| Formula | Space group | Case | Theory | Result | experiment |
|---|---|---|---|---|---|
| Ta2Hf4KN9 | C2/m, no. 12 | - | r2SCAN | ρ 8.24 g/cc; signed distance to the hull of all other phases (positive above) 44 meV atom⁻¹; E_coh 6.87 eV atom⁻¹ | - |
| In7NiCu8Te16 | P-4, no. 81 | - | r2SCAN | largest local moment 1.08 μB; magnetisation μ_0M 0.00 T; magnitude of the spin polarization at the Fermi level 0.00 %; E(lowest non-FM order) − E(FM) -31 meV per magnetic atom | - |
| V3N2 | R-3c, no. 167 | H at an interstitial site | r2SCAN | H binding energy (one added atom) -0.11 eV; change in cell volume induced by one extra hydrogen atom 0.8 Å^3; change in total cell magnetisation on addition of one hydrogen atom 0.00 μB | - |
| (101)-oriented ordered NaMg2In0.8Ga0.2Te4 surface | P2_1, no. 4 | - | r2SCAN+rVV10 | E_surf 0.39 J/m2 | - |
| Y2CaSe4 | I-42d, no. 122 | - | r2SCAN+rVV10 | ρ 5.34 g/cc; signed distance to the hull of all other phases (positive above) 34 meV atom⁻¹; E_coh 5.30 eV atom⁻¹ | Y2CaSe4 (Yb3Se4 type): density 4.47 g/cm³ (X-ray) |
| Sn2CdRb2S4 | Iba2, no. 45 | neutral Cd vacancy, Cd-rich | r2SCAN | defect formation energy 1.76 eV | - |
| AlLiCs2As2 | P-4m2, no. 115 | - | r2SCAN+rVV10 | bulk modulus B_0 25 GPa | - |
| FeRhPt4 | P2/m | - | r2SCAN | magnetic moment 0.00 μB per atom | - |
| Zr5C3S2 | R-3m | - | r2SCAN | ΔE_f -1.45 eV atom⁻¹ | - |
| Cd3Na14Sb4O20 | P1, no. 1 | - | r2SCAN | ρ 4.85 g/cc; signed distance to the hull of all other phases (positive above) 12 meV atom⁻¹; E_coh 3.80 eV atom⁻¹ | - |
| GdY2Sc3O12 | Cm, no. 8 | - | PBE0 | ρ 5.18 g/cc; signed distance to the hull of all other phases (positive above) 106 meV atom⁻¹ | - |
| Hf3InS6 | C2/m, no. 12 | - | r2SCAN+rVV10 | bulk modulus B_0 31 GPa | - |
| Mg(OH)F | Pnma | - | r2SCAN | magnetic moment 0.00 μB per atom | - |
| Ru4ThGe2 | P4_2/mnm, no. 136 | - | r2SCAN | V/N 16.6 Å³/atom | - |
| IrAgO3 | F-43m, no. 216 | - | r2SCAN | ρ 9.06 g/cc; signed distance to the hull of all other phases (positive above) 22 meV atom⁻¹; E_coh 4.32 eV atom⁻¹; Fermi-level density of states 0.38 per eV per atom | - |
| KAl7Si2F30 | C2/c | - | r2SCAN | magnetic moment 0.00 μB per atom | - |
| HgCaTe2 | C2/m, no. 12 | - | r2SCAN+rVV10 | G-modulus 13 GPa; elastic modulus 33 GPa | - |
| TlHg3TiTa3O14 | R-3m | - | r2SCAN+rVV10 | theoretical direct band gap 0.78 eV | - |
| HfCuCsS3 | Cmcm, no. 63 | elements: metals | r2SCAN | lowest antisite pair formation energy 2.15 eV | - |
| AlBe3CuO5 | R-3m, no. 166 | - | r2SCAN | magnetic moment 0.00 μB per atom | - |
| Pd20Mg3Si6 | F-43m, no. 216 | - | r2SCAN | G-modulus 44 GPa; elastic modulus 121 GPa | - |
| (010)-oriented SnAg2Te3 surface | Imm2, no. 44 | - | r2SCAN+rVV10 | E_surf 0.32 J/m2 | - |
| Sn11Ba9O30 | P1, no. 1 | - | r2SCAN | hydrogenic donor binding energy 8.2 meV; donor Bohr radius 41.3 Å; effective static dielectric constant seen by a point charge 21.3 | - |
| orthorhombic Mo3Al2O12 | - | - | r2SCAN | V/N 15.2 Å³/atom | - |